First-principles data

With r2SCAN+rVV10, we obtain for Y6RuBi2 (P-62m) a resistivity times mean free path along worst axis of 53.4 ×10⁻¹⁶ Ω m² and a spin polarisation of current of 19 %.
With r2SCAN, we obtain for Rh3IrZn (C2/m) a resistivity times mean free path along worst axis of 20.8 ×10⁻¹⁶ Ω m² and a spin polarisation of current of 1 %.
Calculations on ordered ScSe0.75S0.25 (Cmmm, #65) with r2SCAN yield a resistivity times mean free path along worst axis of 25.6 ×10⁻¹⁶ Ω m².
With r2SCAN, we obtain for LaCuZn2Ga (Imm2, #44) a resistivity times mean free path along worst axis of 18.8 ×10⁻¹⁶ Ω m².
With r2SCAN, we obtain for Ir2Al5 (Cccm, #66) a resistivity times mean free path along worst axis of 39.3 ×10⁻¹⁶ Ω m².
With r2SCAN, we obtain for ZrIrIn (Pnma, #62) a resistivity times mean free path along worst axis of 25.3 ×10⁻¹⁶ Ω m².
Calculations on Ag8Si (I4/mmm, #139) with r2SCAN yield a resistivity times mean free path along worst axis of 14.6 ×10⁻¹⁶ Ω m².
With r2SCAN, we obtain for Sc4OsCu2Ga (R-3m, #166) a resistivity times mean free path along worst axis of 18.5 ×10⁻¹⁶ Ω m².
Calculations on TiNi5Sb (P4/mmm, #123) with r2SCAN yield a resistivity times mean free path along worst axis of 33.0 ×10⁻¹⁶ Ω m².
With r2SCAN, we obtain for Y3Rh2IrZn3 (P-62m, #189) a resistivity times mean free path along worst axis of 19.5 ×10⁻¹⁶ Ω m².
With r2SCAN, we obtain for MgNi2Ga2 (P-3m1, #164) a resistivity times mean free path along worst axis of 9.82 ×10⁻¹⁶ Ω m².
With r2SCAN, we obtain for Ca3WN3 (Cmcm, #63) a resistivity times mean free path along worst axis of 66.7 ×10⁻¹⁶ Ω m² and a spin polarisation of current of 36 %.
Calculations on RhPdPt (P3m1, #156) with r2SCAN yield a resistivity times mean free path along worst axis of 6.62 ×10⁻¹⁶ Ω m² and a spin polarisation of current of 1 %.
With r2SCAN, we obtain for Y3Ir2In (P4/mmm, #123) a resistivity times mean free path along worst axis of 17.4 ×10⁻¹⁶ Ω m².
Calculations on SrSc4Mg5 (P4/mmm, #123) with r2SCAN yield a resistivity times mean free path along worst axis of 33.0 ×10⁻¹⁶ Ω m² and a spin polarisation of current of 12 %.
Calculations on Rh3PtGe4 (Pm, #6) with r2SCAN yield a resistivity times mean free path along worst axis of 70.0 ×10⁻¹⁶ Ω m².
Calculations on La2Ru5Ga9 (I4/mmm) with r2SCAN yield a resistivity times mean free path along worst axis of 50.6 ×10⁻¹⁶ Ω m².
With r2SCAN, we obtain for CuAl2Se4 (I-42m, #121) a resistivity times mean free path along worst axis of 60.5 ×10⁻¹⁶ Ω m².
Calculations on MgInSn (I4mm) with r2SCAN yield a resistivity times mean free path along worst axis of 10.3 ×10⁻¹⁶ Ω m².
Calculations on CaCu9Zn2 (I41/amd) with r2SCAN yield a resistivity times mean free path along worst axis of 17.7 ×10⁻¹⁶ Ω m².
Calculations on Ca2InBi2 (P63/mmc, #194) with r2SCAN+rVV10 yield a resistivity times mean free path along worst axis of 27.0 ×10⁻¹⁶ Ω m².
Calculations on Sc2ZnIn (P4/mmm) with r2SCAN yield a resistivity times mean free path along worst axis of 19.5 ×10⁻¹⁶ Ω m².
Calculations on AcAg4Cd2 (I4/mmm, #139) with r2SCAN yield a resistivity times mean free path along worst axis of 15.4 ×10⁻¹⁶ Ω m².
With r2SCAN+U, we obtain for CuAsTeO6 (P-31c, #163) a resistivity times mean free path along worst axis of 843 ×10⁻¹⁶ Ω m².